First-principles data

| crystal | space group | theory | magnetic moment [μB/atom] |
|---|---|---|---|
| cubic RhCo7 | Fm-3m, cubic | PBEsol+SOC | 1.54 |